DFT results

At the PBEsol level, Lu,Nb-codoped polar orthorhombic HfO2 (Pca2₁) with 6.25% Lu and 6.25% Nb on the cation sites (stress-free, one quasi-random Hf28Lu2Nb2O64 cell, single domain, axis 1 the long one and 3 along the polarization as counted from fluorite) (remark: not checked against measurements) shows an elastic stiffness coefficient c11 (Voigt notation) of 378 GPa, an elastic stiffness coefficient c22 (Voigt notation) of 390 GPa, an elastic stiffness coefficient c33 (Voigt notation) of 380 GPa, an elastic stiffness coefficient c23 (Voigt notation) of 129 GPa, an elastic stiffness coefficient c13 (Voigt notation) of 115 GPa and an elastic stiffness coefficient c12 (Voigt notation) of 147 GPa.

At the r2SCAN+rVV10 level, polar orthorhombic (Pca21) ZrO2 with N on 6.25% of the anion sites and compensating vacancies on 3.12% of the O sites (stress-free, Zr32O58N4 cell, single domain, axis 1 the long one and 3 along the polarization as counted from fluorite) (remark: not checked against measurements; the polar phase is strongly distorted; a more distorted form of the stress-free polar phase is lower) shows an elastic stiffness coefficient c11 (Voigt notation) of 360 GPa, an elastic stiffness coefficient c22 (Voigt notation) of 419 GPa, an elastic stiffness coefficient c33 (Voigt notation) of 412 GPa, an elastic stiffness coefficient c23 (Voigt notation) of 140 GPa, an elastic stiffness coefficient c13 (Voigt notation) of 111 GPa and an elastic stiffness coefficient c12 (Voigt notation) of 142 GPa.

At the LDA level, Ca-doped polar orthorhombic Hf0.5Zr0.5O2 (Pca2₁) with Ca on 6.25% of cation sites and charge-compensating vacancies on 3.12% of O sites ((001) film at -2% biaxial strain, one quasi-random Hf15Zr15Ca2O62 cell, single domain, axis 1 the long one and 3 along the polarization as counted from fluorite) (remark: not checked against measurements) shows an elastic stiffness coefficient c11 (Voigt notation) of 372 GPa, an elastic stiffness coefficient c22 (Voigt notation) of 379 GPa, an elastic stiffness coefficient c33 (Voigt notation) of 417 GPa, an elastic stiffness coefficient c23 (Voigt notation) of 155 GPa, an elastic stiffness coefficient c13 (Voigt notation) of 154 GPa and an elastic stiffness coefficient c12 (Voigt notation) of 218 GPa.

At the PBEsol level, Y-substituted wurtzite GaN (33.3% cation-site substitution) ((0001) film at -2% biaxial strain, one quasi-random Ga32Y16N48 cell, single domain) (remark: not checked against measurements) shows an elastic stiffness coefficient c11 (Voigt notation) of 228 GPa, an elastic stiffness coefficient c12 (Voigt notation) of 127 GPa, an elastic stiffness coefficient c13 (Voigt notation) of 120 GPa, an elastic stiffness coefficient c33 (Voigt notation) of 232 GPa and an elastic stiffness coefficient c44 (Voigt notation) of 46 GPa.

According to r²SCAN, wurtzite Al0.67Sc0.33N co-doped with Zn on 2.08% of cation sites and O on 2.08% of anion sites (stress-free, one quasi-random Al31Sc16ZnN47O cell, single domain) (remark: not checked against measurements) has an elastic stiffness coefficient c11 (Voigt notation) of 308 GPa, an elastic stiffness coefficient c12 (Voigt notation) of 149 GPa, an elastic stiffness coefficient c13 (Voigt notation) of 131 GPa, an elastic stiffness coefficient c33 (Voigt notation) of 201 GPa and an elastic stiffness coefficient c44 (Voigt notation) of 100 GPa.

According to r2SCAN+rVV10, wurtzite AlN with P on 2.08% of the anion sites (stress-free, Al48PN47 cell, single domain) (remark: not checked against measurements) has an elastic stiffness coefficient c11 (Voigt notation) of 397 GPa, an elastic stiffness coefficient c12 (Voigt notation) of 138 GPa, an elastic stiffness coefficient c13 (Voigt notation) of 105 GPa, an elastic stiffness coefficient c33 (Voigt notation) of 375 GPa and an elastic stiffness coefficient c44 (Voigt notation) of 119 GPa.

According to r²SCAN, polar orthorhombic (Pca21) HfO2 with Ti on 6.25% of the cation sites ((001) film at -3% biaxial strain, one quasi-random Hf30Ti2O64 cell, single domain, axis 1 the long one and 3 along the polarization as counted from fluorite) (remark: not checked against measurements) has an elastic stiffness coefficient c11 (Voigt notation) of 495 GPa, an elastic stiffness coefficient c22 (Voigt notation) of 424 GPa, an elastic stiffness coefficient c33 (Voigt notation) of 449 GPa, an elastic stiffness coefficient c23 (Voigt notation) of 167 GPa, an elastic stiffness coefficient c13 (Voigt notation) of 148 GPa and an elastic stiffness coefficient c12 (Voigt notation) of 219 GPa.

At the PBEsol level, wurtzite AlN with In on 8.33% of the cation sites ((0001) film at +1% biaxial strain, one quasi-random Al44In4N48 cell, single domain) (remark: not checked against measurements) shows an elastic stiffness coefficient c11 (Voigt notation) of 342 GPa, an elastic stiffness coefficient c12 (Voigt notation) of 119 GPa, an elastic stiffness coefficient c13 (Voigt notation) of 104 GPa, an elastic stiffness coefficient c33 (Voigt notation) of 319 GPa and an elastic stiffness coefficient c44 (Voigt notation) of 106 GPa.

According to r²SCAN, ferroelectric Pca21-phase ZrO2 with uncompensated V_O (3.12% of O sites) ((001) film at -2% biaxial strain, Zr32O62 cell, single domain, axis 1 the long one and 3 along the polarization as counted from fluorite) (remark: not checked against measurements) has an elastic stiffness coefficient c11 (Voigt notation) of 420 GPa, an elastic stiffness coefficient c22 (Voigt notation) of 378 GPa, an elastic stiffness coefficient c33 (Voigt notation) of 377 GPa, an elastic stiffness coefficient c23 (Voigt notation) of 137 GPa, an elastic stiffness coefficient c13 (Voigt notation) of 129 GPa and an elastic stiffness coefficient c12 (Voigt notation) of 188 GPa.

According to PBEsol, Sc-substituted wurtzite AlN (33.3% cation-site substitution) ((0001) film at -2% biaxial strain, one quasi-random Al32Sc16N48 cell, single domain) (remark: not checked against measurements) has an elastic stiffness coefficient c11 (Voigt notation) of 311 GPa, an elastic stiffness coefficient c12 (Voigt notation) of 159 GPa, an elastic stiffness coefficient c13 (Voigt notation) of 136 GPa, an elastic stiffness coefficient c33 (Voigt notation) of 241 GPa and an elastic stiffness coefficient c44 (Voigt notation) of 82 GPa.

At the r2SCAN+rVV10 level, Mg-doped polar orthorhombic ZrO2 (Pca2₁) with Mg on 3.12% of cation sites and charge-compensating vacancies on 1.56% of O sites ((001) film at -1% biaxial strain, one quasi-random Zr31MgO63 cell, single domain, axis 1 the long one and 3 along the polarization as counted from fluorite) (remark: not checked against measurements) shows an elastic stiffness coefficient c11 (Voigt notation) of 395 GPa, an elastic stiffness coefficient c22 (Voigt notation) of 382 GPa, an elastic stiffness coefficient c33 (Voigt notation) of 390 GPa, an elastic stiffness coefficient c23 (Voigt notation) of 135 GPa, an elastic stiffness coefficient c13 (Voigt notation) of 122 GPa and an elastic stiffness coefficient c12 (Voigt notation) of 168 GPa.

According to r²SCAN, polar orthorhombic HfO2 whose cation sites are 3.12% Gd and 3.12% Sc, with 1.56% of the O sites vacant to compensate (stress-free, one quasi-random Hf30GdScO63 cell, single domain, axis 1 the long one and 3 along the polarization as counted from fluorite) (remark: not checked against measurements) has an elastic stiffness coefficient c11 (Voigt notation) of 369 GPa, an elastic stiffness coefficient c22 (Voigt notation) of 398 GPa, an elastic stiffness coefficient c33 (Voigt notation) of 399 GPa, an elastic stiffness coefficient c23 (Voigt notation) of 132 GPa, an elastic stiffness coefficient c13 (Voigt notation) of 111 GPa and an elastic stiffness coefficient c12 (Voigt notation) of 144 GPa.